First-principles data

vdW-DF-C09 predicts that a sheet of MnBi2Te4 in R-3m (1 layer) has a VBM depth below vacuum of 4.8 eV.